Computed values

Task: estimate the r2SCAN+rVV10 with HSE06 band edges result for orthorhombic AlGaN2(100) [wurtzite (11-20)] on hexagonal AlN(11-20), coincidence cell 2.
Answer: valence band discontinuity ΔEv (positive if higher in AlGaN2) 0.398 eV and conduction band discontinuity ΔEc (positive if higher in AlGaN2) -0.857 eV

Task: estimate the r2SCAN+rVV10 result for the rhombohedral SrSn2As2(0001)/scheelite-type CaZnF4(112) interface (remark: this method failed a lab check: work of separation).
Answer: work of separation W_sep 0.298 J m-2

Q: What does r2SCAN+rVV10 give for the bcc Cr(100)/cubic C(111) interface, coincidence cell 2?
A: The shortest nearest-neighbour distance across the interface is 2.09 angstrom.

Q: What does r2SCAN+rVV10 with HSE06 band edges give for Fm-3m NaCl(100) on Immm Rb2PtS2(011), fit 3?
A: The valence band discontinuity ΔEv (positive if higher in NaCl) is -3.80 eV and the conduction band discontinuity ΔEc (positive if higher in NaCl) is 0.471 eV.

Task: estimate the r2SCAN+rVV10 with HSE06 band edges result for I41/a ZrGeO4(001) on I-42m Zr3GeO8(001).
Answer: valence band discontinuity ΔEv (positive if higher in ZrGeO4) -0.0953 eV and conduction band discontinuity ΔEc (positive if higher in ZrGeO4) 0.0116 eV

Q: What does r2SCAN+rVV10 give for the cubic GaSb(110)/orthorhombic CsS(101) interface?
A: The work of separation W_sep is 0.447 J m-2, the shortest nearest-neighbour distance across the interface is 2.35 angstrom and the interfacial dipole energy is 2.37 eV.

Q: What does dielectric-dependent PBE0 give for GaN with an amorphous Al0.7Si0.3N1.1 overlayer (remark: a learned potential made the glass)?
A: The calculated energy gap of the insulator is 4.21 eV.

Task: estimate the r2SCAN+rVV10 result for the tetragonal FeF2(101)/grossite CaAl4O7(100) interface.
Answer: work of separation W_sep 1.31 J m-2, shortest nearest-neighbour distance across the interface 1.81 angstrom and interfacial dipole energy 1.36 eV